AuIn (space group Pnma, no. 62)
functional: r2SCAN+SOC
remark: doubtful: it includes the strain energy of another functional's geometry
formation energy: -0.3 eV/atom
experimental value: AuIn (phase not stated): formation enthalpy -10.8 kcal/mol (298.15 K)